With HISS, we obtain for ordered W₀.₅Mo₀.₅STe (#10) a computed E_gap of 0.83 eV. Calculations on the (100) surface of Ag4Zn5 (I4/mmm) (8.2 Å film) with r2SCAN yield a computed E_gap of 0.00 eV. Calculations on Rb₄I₃BrF₄ (#38) with PBEsol yield a computed E_gap of 1.57 eV. In the lab, AgInSe2 (chalcopyrite, I-42d) shows a band gap of 1.24 eV. Calculations on AgInSe₂ (#160) with OFR2 yield a computed E_gap of 0.00 eV. Calculations on a (100) slab of Y₅CS₅ (#12) (17.2 Å thick) with HSE12 yield a computed E_gap of 0.00 eV. With optB88-vdW, we obtain for a (110)-oriented slab of MgIr₄ (around 13 Å thick, {210} surface in the parent cubic setting) a computed E_gap of 0.00 eV. With LDA, we obtain for a (112̄0) slab of Ti₄C₂AsP (#187) (4.7 Å thick) a computed E_gap of 0.00 eV. With r2SCAN, we obtain for Cs₂RbNa₁₅As₆ (#157) a computed E_gap of 0.22 eV. Calculations on a 2D slab of Sb₂CrS₆ (#12) (layer number N = 1) with r2SCAN yield a computed E_gap of 0.00 eV. Calculations on ordered Cs₁.₅Na₀.₅S (#115) with BEEF-vdW yield a computed E_gap of 1.52 eV. With HSE06, we obtain for a (001)-oriented slab of La₃Pt₃P₂ (roughly 8 angstroms thick, using the ordered phase's crystallographic axes, outermost platinum atoms replaced by gold) a computed E_gap of 0.00 eV. With HSE06, we obtain for TiTa2Ru4Al (P4/mmm) a computed E_gap of 0.00 eV. Calculations on SrSe₃ (#113) with HSE06 yield a computed E_gap of 2.03 eV. Calculations on Ba4CrCuF12 (C2/m) with PBEsol+DMFT (remark: doubtful: differences from other cells or methods may come from unequal k-meshes, smearings or other settings) yield a computed E_gap of 2.52 eV. With HSE06, we obtain for BaIrPtO₆ (#149) a computed E_gap of 1.13 eV. With LDA, we obtain for the (10-11) surface of CaAg2S2 (P-3m1) (9.5 Å film) a computed E_gap of 1.04 eV. With rSCAN, we obtain for Al₂GeS (#122) a computed E_gap of 1.46 eV. With HISS, we obtain for Be₂Zr (#191) a computed E_gap of 0.00 eV. With evGW0@r2SCAN, we obtain for MgAl₂SeS₃ (#8) a computed E_gap of 4.49 eV. Calculations on a 2D slab of BaRh₂F₁₂ (#2) (layer number N = 1) with HISS yield a computed E_gap of 3.14 eV. Calculations on a (001)-oriented slab of Rh₄Pd (around 14 Å thick, {110} surface in the parent cubic setting) with HISS yield a computed E_gap of 0.00 eV. Calculations on a (101̄1) slab of RhPt (#166) (9.4 Å thick) with r2SCAN yield a computed E_gap of 0.00 eV. With HSE06+D3(BJ), we obtain for a sheet of TaW2S6 (Cm) (2 layers) a computed E_gap of 0.00 eV. Calculations on Mg2Sc4Sn3Si (Amm2) with r2SCAN yield a computed E_gap of 0.00 eV. With rev-vdW-DF2, we obtain for a (101̄0) slab of Sc₂Ir₃Ga (#164) (11.5 Å thick) a computed E_gap of 0.00 eV. Calculations on Sc₂NiIn₂Sn₄ (#65) with PBEsol yield a computed E_gap of 0.00 eV. With HSE06, we obtain for the (11-20) surface of ZrAuGa (P-6m2) (4.3 Å film) a computed E_gap of 0.00 eV. Calculations on a (001) slab of Ti₃Zn₂O (#213) (5.1 Å thick) with WC yield a computed E_gap of 0.00 eV. Calculations on a (001) slab of Hf₆CuZn₅ (#71) (6.9 Å thick) with rev-vdW-DF2 yield a computed E_gap of 0.00 eV. Calculations on a (101̄0) slab of YAuIn (#189) (13.2 Å thick) with HSE06 yield a computed E_gap of 0.00 eV. Calculations on a (101̄0) slab of AlSiO₃ (#162) (4.1 Å thick) with HISS yield a computed E_gap of 5.13 eV. With HSE06, we obtain for a (010) slab of W₇Ag (#65) (4.4 Å thick) a computed E_gap of 0.00 eV.